AlN, Fe in an interstitial position (Feᵢ), q = +2, defect density 1×10²⁰ cm⁻³, without phonon-carrier scattering | r2SCAN + T-matrix and Boltzmann transport (remark: this method missed its lab check on dopants that give free carriers; the defect's scattering is probably a little low) | lattice thermal conductivity perpendicular to the c axis at 300 K 176 W/m-K | phonon thermal conductivity parallel to the c-axis at T = 300 K 162 W/m-K
aqueous-phase [Cu(C₃H₅O₃)(H₂O)₄]+, octahedral, doublet, ligand bound by 1 alcohol OH and 1 carboxyl O, protonated at coordinated alcohol O; ligand, in any protonation state: L-lactate | B3LYP-D4/C-PCM with no outer waters | length of the bond between Cu and the carboxyl O of the ligand 1.936 Å | bond length from Cu to the ligand's alcohol OH 2.036 Å | minimum Cu–O(H2O) bond distance 2.020 Å | maximum Cu–O(water) bond length 2.353 Å
clean Ru(10-10) surface after uptake of 4.4 O atoms/nm², simulation cell with a 0.92 nm² cross-section parallel to the surface | r2SCAN+rVV10 (remark: from a provisional projection; r2SCAN+rVV10's magnetism here may be an artefact) | ICOHP(O-Ru), mean for added O bonded to 3 Ru -3.40 eV | mean O-Ru bond order (ICOBI) for added O bonded to 3 Ru 0.46
gas-phase reaction OsCp2 + H2O → OsCp(OH) + CpH | PBE0-D3(BJ) (remark: not checked against measurements) | ΔH_rxn at 298 K 267.3 kJ/mol | entropy of reaction at 298 K and 1 bar 68 J/(mol K)
amorphous InGaZnO₄ surface at a coverage of 6.9 OH per nm², surface Ga atom (bonded to 4 O, and to N of the adsorbate; 2.3 Å below the adsorbate-free surface's top heavy atom) beside intact adsorbed HNMe2, adsorption density 0.86 nm⁻² | r2SCAN ΔSCF on r2SCAN+rVV10 geometries (remark: its lab check passed, but had no case like this; one small patch, and a learned potential made the glass; the surface is metastable, as it has a lower form; its calibration, in a metal, may not carry over) | Ga 2p3/2 BE (vs. E_vac of the adsorbate-free surface, one-point calibration to experiment) 1122.17 eV
the gas-phase dissociative ionization e⁻ + ZnMe(NMe2) → ZnMe + NMe2⁺ + 2 e⁻ | B2GP-PLYP-D3(BJ)//ωB97X-D3(BJ) (remark: not checked against measurements; a ground state's spin is unsure; the ion is taken intact, though it has a lower isomer) | thermochemical threshold at 0 K 11.79 eV
OH-terminated amorphous SiO₂ (4.1 OH nm⁻²), band of the symmetric Si-C stretch of CH3 bonded to Si (mixed with the motion of the slab's own bonds; one mode per cell) at the reacting site before the step O-H* + O-SiMe2(NMe2)* → (O)2SiMe2* + HNMe2 (earlier: SiMe2(NMe2)2 binds at O-H and loses NMe2 as HNMe2), cell covering 1.5 square nanometres | rev-vdW-DF2 (remark: such values missed their lab check in r2SCAN+rVV10; one small patch, and a learned potential made the glass; less sure, as it couples to atoms that were held) | harmonic frequency 697 cm-1
W2C (space group P-31m), neutral W vacancy, removed W referred to the pure element | PBEsol on rescaled r2SCAN geometries (remark: not checked against measurements) | defect formation enthalpy ΔHf 1.9 eV
aqueous reaction Si(NH₂)₂F-NHSiH₃ + OH⁻ (Si–N scission, SiN_x cluster model), 1 further explicit water, etchant at 1 mol/L, associative path | DLPNO-CCSD(T)/CBS//B3LYP-D4 plus ωB97M-V/SMD solvation (remark: this method missed its lab check; with so few waters the separated reactants lie too high, so the etchant seems too reactive; ωB97M-V's Si-N barriers are far below those from measured etch rates) | Gibbs free energy barrier at 25 °C (largest rise from the reactants or any preceding minimum) 43.4 kJ/mol | log10 k (Eyring, per bond, k in s⁻¹, 25 °C, 1 M etchant) 5.2
thermal Ir ALD on Ir(111) using Ir(EtCp)(CO)2 followed by O₂ and then CH₃OH, doses: 10 Pa for 2 s then 100 Pa for 10 s then 100 Pa for 10 s, with 5 s purges | a mean-field microkinetic model on r2SCAN+rVV10//rev-vdW-DF2 (worse than guessing on published processes) (remark: this model missed its lab check; the precursor already loosens a ligand as it lands; the model has no sink for the precursor's carbon, so any that stays limits growth; no growth of Ir, with solid C favoured; that may be false, as this functional puts deposition too far uphill) | net areal density of Ir atoms added per cycle at 100 °C 0.00 atoms/nm² | net areal density of Ir atoms added per cycle at 200 °C 0.0076 atoms/nm²
the gas-phase dissociation SnF2Br2⁻ → SnF2Br⁻ + Br | ωB97M-V//ωB97X-D3(BJ) (remark: not checked against measurements) | dissociation energy D_0 1.50 eV
Al₃Sc, (243) face, L12 structure, unreconstructed, vicinal to (111), lowest-energy edge termination in PBEsol at midway chemical potentials, whose least coordinated atom is Sc with 6 neighbours, with 0.33 more Sc atoms per period than the crystal and its terraces would have | PBEsol (remark: not checked against measurements) | surface energy σ (chemical potentials midway between the pure elements' limits) 1.6 J m-2